Simulation summary

| Crystal | Symmetry | System | Functional | Remark | Result | lab value |
|---|---|---|---|---|---|---|
| triclinic C8H14O6Te2 | P-1 | - | LDA | doubtful | hole mass (harmonic mean over directions) 2.832 m_e | - |
| monoclinic Mg2Cu4SiGeS6Se2 | Cm | at a pressure of 15 GPa | PBEsol | - | volume 16 Å³ per atom | - |
| Hf4NbC4 | I4/m | - | PET-MAD-S 1.6 (machine-learned potential) | - | shear modulus (Hill average) 141.9 GPa; Young's modulus (Hill average) 340.6 GPa; elastic constant C11 396.4 GPa; elastic constant C12 90.75 GPa; elastic constant C13 71.34 GPa; elastic constant C33 441.9 GPa | - |
| trigonal Zn3Hg5Se4Te4 | P3m1 | Cm site ordering, fraction of unlike pairs = 50% | r2SCAN | - | volume 30 Å³ per atom | - |
| hexagonal Zr2TeSe | P-6m2 | - | LDA | - | density of states within about 0.2 eV of the Fermi level 0.398 states/eV per atom; mean Fermi velocity 3.349 10⁵ m/s | - |
| orthorhombic C5H5BrClN | Pca21 | at a pressure of 1 GPa | r2SCAN+D3(BJ) | - | longest distance from H to its first shell of neighbours 1.082 Å; change in volume -5.892 % | - |
| orthorhombic ZrNb3Si2 (zirconium niobium silicide) | Fmm2 | biaxially strained by +2% in the (010) plane | r2SCAN | - | volume 17 Å³ per atom | - |
| orthorhombic Hf-Pt-Au compound HfPtAu7 | Imm2 | - | SG4 | - | density of states within about 0.2 eV of the Fermi level 0.492 states/eV per atom | - |
| monoclinic LiNiS2 (lithium nickel sulfide) | C2/m | at a pressure of 6 GPa | PBEsol | - | lattice constant a 5.755 Å; lattice constant b 3.320 Å; lattice constant c 5.477 Å; density 4.118 g/cm³; mean distance to the nearest neighbour 2.310 Å; mean distance from the Ni site to its 6 nearest neighbours 2.261 Å | - |
| orthorhombic YSc2InN4 (yttrium scandium indium nitride) | Pmmm | - | r2SCAN | without LO-TO splitting | highest zone-center phonon 617 cm⁻¹ | - |
| tetragonal Sr-La-Cu-Ga compound SrLaCu2Ga12 | I4/mmm | - | r2SCAN | - | density of states within about 0.4 eV of the Fermi level 0.242 states/eV per atom | - |
| Si3As4 | P-43m | -1.5% uniaxial strain along [111] | r2SCAN | - | lowest optical phonon at the zone centre (negative if imaginary) 102.3 cm⁻¹ | - |
| orthorhombic YCrFeCoC | Pmmm | biaxially strained by -4.5% in the (001) plane | PBEsol | - | computed band gap 0.0 eV | - |
| rhombohedral Sb2S3 | R-3c | - | GLLB-SC | - | electron effective mass 0.40 electron masses | - |
| trigonal Ge3Si2C | P3m1 | ε = +3% along [0001], all other strain components zero | PBEsol | - | density of states within about 0.4 eV of the Fermi level 0.185 states/eV per atom; energy relative to the unstrained cell 10.83 meV/atom; uniaxial stress, positive in tension 6.314 GPa | - |
| ramsdellite TiO2 | Pnma | -1.5% uniaxial strain along [010] | r2SCAN | - | electron effective mass 2.59 electron masses | unstrained TiO2 (anatase, I41/amd): electron mass = 1 m_e (single crystal) |